First-principles data

1. MgCdZn₂Se₄ (No. 160): N12 average electron effective mass 0.11 m_e
2. B₄N₃P (No. 6): TASK average electron effective mass 0.41 m_e
3. LiBa₂AgSb₂ (No. 187): vdW-DF-cx average electron effective mass 0.27 m_e
4. PdSe₂Br₂Cl₄ (No. 2): LDA average electron effective mass 1.23 m_e
5. CsNaCdTe₂ (No. 119): LDA average electron effective mass 0.15 m_e
6. VSi₂I₆ (No. 12): r²SCAN+rVV10 average electron effective mass 0.41 m_e
7. CsNaS₂ (No. 44): PBEsol average electron effective mass 0.65 m_e
8. InGa₆P₇ (No. 44): r2SCAN (remark: doubtful) average electron effective mass 0.32 m_e
9. Y₃TaSe₇ (No. 63): r2SCAN (remark: doubtful) average electron effective mass 0.50 m_e
10. Na₃NbS₂Se₂ (No. 42): r²SCAN+rVV10 average electron effective mass 1.49 m_e
11. K₂InCoO₄ (No. 8): r2SCAN (remark: doubtful) average electron effective mass 6.94 m_e
12. GaAlBP₃ (No. 44): HSEsol average electron effective mass 0.35 m_e
13. K₆S₂Se (No. 139): PBEsol average electron effective mass 0.34 m_e
14. ZnMg₃SeTe₂S (No. 6): TASK average electron effective mass 0.29 m_e
15. InGaV₂O₈ (No. 12): LDA (remark: doubtful) average electron effective mass 2.36 m_e
16. Cs₂Cu₂SSe (No. 38): r²SCAN+D3(BJ)-ATM average electron effective mass 0.37 m_e
17. Rb₂AuBr (No. 166): GAM average electron effective mass 0.39 m_e
18. In₂AlP₂As (No. 156): PBEsol average electron effective mass 0.07 m_e
19. RbKO2 (C2/c): LDA average electron effective mass 0.93 m_e
20. Na₂CuSbS₄ (No. 121): r²SCAN+SOC average electron effective mass 0.29 m_e
21. CsCaP (No. 129): BEEF-vdW average electron effective mass 0.58 m_e
22. Ba₄AsSe₂F (No. 10): GLLB-SC (remark: doubtful) average electron effective mass 0.45 m_e
23. RbK₃Na₂Sb₂ (No. 156): r²SCAN+SOC average electron effective mass 0.16 m_e
24. BaB2SiTe6 (P1): r2SCAN (remark: doubtful) average electron effective mass 0.56 m_e
25. Zr₂SnS₆ (No. 12): TASK average electron effective mass 0.63 m_e
26. LiRhSe2 (R3m): r2SCAN average electron effective mass 0.50 m_e
27. Sc₃InS₆ (No. 146): r2SCAN average electron effective mass 0.77 m_e
28. Sr2CdH6 (Fm-3m): r2SCAN average electron effective mass 0.46 m_e
29. CdZn3S3Se (R3m): r2SCAN average electron effective mass 0.17 m_e
30. Zn₂InPN₄ (No. 82): TASK average electron effective mass 0.27 m_e
31. Rb₄ZnP₂ (No. 166): HSE06 average electron effective mass 0.28 m_e
32. NbRhGe (F-43m): HSE06 average electron effective mass 0.24 m_e